First-principles data

PET-MAD (a learned potential, unrelaxed) gives substitutional Se on Si site 8, coordinated by 6 Ti and 2 Si, on the film side of the interface between Si and amorphous Ti0.50Si0.50 (wide sample 1) an energy change on segregation from the bulk of -1.44 eV.
PET-MAD (a learned potential, unrelaxed) gives a-Ti0.50Si0.50/Si (contact sample 2, dopant: B_Si, plane 5, site 1, NN: 4 Si) an energy change on segregation from the bulk of -0.0989 eV.
r²SCAN (VASP, relaxed) gives the boron dopant replacing germanium at site 3 of atomic plane 4 (coordinated by 1 Ge and 3 Si) at the interface between Si0.5Ge0.5 and amorphous Ti0.50(Si,Ge)0.50, sample 2 an energy change on segregation from the bulk of -0.449 eV, an electron barrier height shift of 0.655 eV and a V_doped − V_undoped of -13.8 Å3.
PET-MAD (a learned potential, unrelaxed) predicts that sample 26 of silicon contacted by amorphous Ti0.50Si0.50 with the Si atom at site 2 of plane 2 (adjacent to 1 Ti and 4 Si) replaced by S has an energy change on segregation from the bulk of -0.577 eV.
PET-MAD (a learned potential, unrelaxed) gives As for Ge in plane 1 (site 4, with 2 Ti, 1 Ge and 2 Si as neighbours) at a contact of amorphous Ti0.33(Si,Ge)0.67 on Si0.5Ge0.5, sample 4 an energy change on segregation from the bulk of -0.525 eV.
PET-MAD (a learned potential, unrelaxed) gives the Ga dopant occupying the Ge position surrounded by 7 Ti and 1 Si within amorphous Ti0.62(Si,Ge)0.38 in contact with Si0.5Ge0.5 (site 11 of sample 1) an energy change on segregation from the bulk of 0.328 eV.
r²SCAN (VASP, relaxed) gives the P dopant occupying Si site 1 in layer 3 of an amorphous Ti0.50(Si,Ge)0.50 contact to Si0.5Ge0.5 (3 Ge and 1 Si nearest neighbors, sample 4) an energy change on segregation from the bulk of -0.501 eV, an electron barrier height shift of -0.272 eV and a V_doped − V_undoped of 6.44 Å3.
r²SCAN (VASP, relaxed) predicts that sample 14 of silicon contacted by amorphous Ti0.50Si0.50 with the Si atom at site 3 of plane 2 (adjacent to 2 Ti and 4 Si) replaced by Sb has an energy change on segregation from the bulk of -0.985 eV, an electron barrier height shift of -0.0403 eV and a V_doped − V_undoped of 11.3 Å3.